DFT results

Compound & Space group & Case & Theory & Remark & Result \\
\hline
reaction Rh(CH$_{2}$CHCH$_{2}$)$_{3}$* + H* → Rh(CH$_{2}$CHCH$_{2}$)$_{2}$* + CH$_{3}$CHCH$_{2}$* on the Rh(100) surface & - & - & harmonic transition-state theory on RPBE//rev-vdW-DF2 & the saddle is only one stage's, and another may be higher; the barrier may be far too high, as the path may not begin at the reactant's lowest pose; the path may not begin at the reactant's pose; DFT didn't follow the whole path; the saddle is mainly another motion than the bond's breaking & log₁₀(k_−1/s⁻¹), reverse step, per site with θ = 1 for each reacting adsorbate, T = 300 °C -1.9 \\
reaction AlCpI2* → AlCpI* + I* on Al/Ir-terminated IrAl(110) & - & - & harmonic transition-state theory on optB88-vdW//rev-vdW-DF2 & the same calculation in rev-vdW-DF2 missed its lab check on barriers; an adsorbate's ring lies on the surface, and has nearly left its metal; no saddle was found on the path & log₁₀ of the forward rate constant k$_{f}$ (s⁻¹) at 200 °C 10.2; log₁₀ of the forward rate constant k$_{f}$ (s⁻¹) at 300 °C 10.9; log₁₀ of the forward rate constant k$_{f}$ (s⁻¹) at 400 °C 11.3; log₁₀(k_−1/s⁻¹), reverse step, per site with θ = 1 for each reacting adsorbate, T = 300 °C 7.7 \\
zinc-blende GaAs & - & N$_\text{As}$–S$_\text{As}$ pair, charge +1, Cs symmetry, local vibrational mode: the 3rd highest of 3 & DFT-r2SCAN & the cell may be too small & ω$_{harm}$ 427 cm^-1; harmonic mode frequency ω (64-site supercell, Brillouin zone sampled at one point) 429 cm^-1; harmonic wavenumber after ¹⁴N → ¹⁵N isotopic substitution at the defect N atom 413 cm^-1 \\
H_i in a-SnO$_{2}$ & - & 156-atom sample no. 3, Fermi level at the conduction band minimum, against ½H2 & HISS & a learned potential made the glass; not checked against measurements & site-minimum formation energy, charge +1 -1.53 eV; formation energy at the most stable site in charge state -1 (hydride only at charge -1) 0.70 eV \\
the reaction AlClF2* → AlF2* + Cl* on Al-terminated Ni2Al3(10-11) & - & - & harmonic transition-state theory on optB88-vdW//rev-vdW-DF2 & the same calculation in rev-vdW-DF2 missed its lab check on barriers & log₁₀ of the forward rate constant k$_{f}$ (s⁻¹) at 200 °C 8.5; log₁₀ of the forward rate constant k$_{f}$ (s⁻¹) at 300 °C 9.3; log₁₀ of the forward rate constant k$_{f}$ (s⁻¹) at 400 °C 9.9; log₁₀(k_−1/s⁻¹), reverse step, per site with θ = 1 for each reacting adsorbate, T = 300 °C 10.6; log10 of the reaction probability per gas-surface collision at 300 °C 0.0 \\
amorphous In-Zn mixed oxide with a molar In-to-Zn ratio of 2:1 & - & O atom (of a hydroxyl; neighbours In at 2.22 Å (which has 5 O), In at 2.30 Å (5 O), In at 2.44 Å (6 O); H at 0.975 Å; 0.98 Å from the defect) at two interstitial H from a split H2 (charge 0; as one H on metal and a hydroxyl; the metals nearest to either H are Zn at 1.7 Å, In at 2.1 Å, In at 2.6 Å, In at 2.8 Å and In at 2.9 Å) & LAK ΔSCF on r2SCAN geometries & a learned potential made the glass & O 1s core-level shift (CLS) from the mean O binding energy in the pristine film 1.77 eV \\
amorphous In-Ga mixed oxide with a molar In-to-Ga ratio of 1:1 & - & Ga atom (bonded to 4 O at 1.82 to 1.93 Å), defect-free, quenched sample 6 & LAK on r2SCAN geometries & such values missed their lab check; a learned potential made the glass & ⁷¹Ga quadrupole coupling C_Q (eQV_zz/h) 19.1 MHz \\
TaSi$_{2}$ & P6$_{2}$22 & point defect In$_\text{Si}$, rich limits set by the pure elements or spontaneous vacancies, ignoring other compounds & optB86b-vdW on r2SCAN geometries & not checked against measurements & solution energy of In under Ta-rich conditions, relative to bulk In 1.18 eV; solution energy of In under Si-rich conditions, relative to bulk In 1.86 eV \\
WOCl$_{4}$* + H* ⟶ WOCl$_{3}$* + HCl* over the Si-terminated tetragonal-phase WSi$_{2}$(112) slab precovered with 7.2 H atoms per nm² & - & 1.24 nm² cell & RPBE//rev-vdW-DF2 & the layer rearranges into a higher form than its reference, and a lower one may exist; the barrier may be too high, as the path starts above the reactants' lowest state; the barrier may be too low, as DFT didn't follow the whole path; DFT didn't follow the whole path; further bonds break past the saddle & activation barrier with respect to the separately adsorbed reactants 2.08 eV \\
a-InGaZnO$_{4}$ & - & reaction Zn-O + NH3 → Zn-NH2 + H-O of one molecule with one Zn-O bond, at one 1.97 Å bond picked as typical, with the attacked Zn bonded to 5 O, and the leaving O to 1 Zn and 3 In at angles of 92°, 115° and 139° to the bond & r2SCAN+rVV10 & not checked against measurements; a learned potential made the glass; other bonds change too; the search is unsure in glasses with a metal & energy of the unreacted molecule adjacent to the bond vs. the isolated molecule and guest-free glass -0.14 eV \\
vapor-phase ligand metathesis of MoBr$_{4}$ with SiH$_{2}$I$_{2}$ giving MoBr$_{3}$I and SiH$_{2}$BrI & - & - & PW6B95-D3(BJ)//ωB97X-D3(BJ) & not checked against measurements & enthalpy of reaction at 298 K -11.1 kJ/mol \\
single-silanol-terminated (101) surface of α-cristobalite SiO$_{2}$ with a hydroxyl density of 4.9 nm⁻² & - & etch step (*O)3Si(SH) + HF(g) + H2O(g) → (*O)3SiF + H2O(g) + H2S(g) (HF replacing SH, with H2O as the proton's relay), 1.63 nm² cell & HSE06-D3(BJ)//r2SCAN+rVV10 & r2SCAN+rVV10 missed its lab check on barriers & activation barrier relative to the adsorbed reactants 1.41 eV \\
(111) face of germanium capped with hydrogen atoms & - & reaction GeH3SiH3(g) + H* → SiH3* + GeH4(g) (exchange with a surface group; the two bonds swap partners) at a surface Ge atom, 1.25 nm² cell & HSE06-D3(BJ)//r2SCAN+rVV10 & not checked against measurements & activation barrier relative to the adsorbed state 2.13 eV; relative energy of the transition state (zero = separated reactants) 1.77 eV; reverse barrier from the adsorbed products 2.39 eV; ΔE‡_overall, largest rise from any state to a subsequent one, desorption step included 2.13 eV \\
the reaction CH3CH(CH3)OH* → CH3CH(CH3)O* + H* on Ir(111) precovered with 7.8 CO per nm² & - & 1.03 nm² cell & harmonic transition-state theory on r2SCAN+rVV10//rev-vdW-DF2 & the same calculation in rev-vdW-DF2 missed its lab check on clean surfaces' barriers; the layer rearranges into a higher form than its reference, and a lower one may exist; any barrier to entering the layer is left out; may be too fast, as any rise to the separated fragments isn't counted & log10(reaction probability per collision from the gas) at 300 °C, site blocking by the layer ignored -4.5 \\
hexagonal La$_{2}$O$_{3}$ & - & Si$_\text{La}$–V$_\text{O}$ pair, charge +3, on the O site with 6 La at 2.73 Å and the O site with 4 La at 2.37 to 2.45 Å & DFT-r2SCAN & - & Bader partial charge q on one oxygen atom lying 1.5 Å from the defect center -1.39 e; Bader partial charge q on one lanthanum atom lying 2.0 Å from the defect center 2.11 e; Bader partial charge q on one lanthanum atom lying 2.3 Å from the defect center 2.11 e; Bader partial charge q on one oxygen atom lying 2.4 Å from the defect center -1.56 e; Bader partial charge q on one lanthanum atom lying 2.9 Å from the defect center 2.07 e; Bader partial charge q on one oxygen atom lying 3.2 Å from the defect center -1.57 e \\
interface model 3 of SiO$_{2}$ on Si(001) & - & Si dangling bond (backed by three Si, a centre of the Pb family) near the interface, 0.9 Å into the Si from interface 1, total charge 0, reaction: Si-H + HF → Si-F + H2 & HISS + transition-state theory with a kT/h prefactor & one path at one site in one model; not checked against measurements & decadic logarithm of the forward rate constant in 1/s, corrected for zero-point energy, at 125 °C -7.9; decadic logarithm of the forward rate constant in 1/s, corrected for zero-point energy, at 400 °C 0.9 \\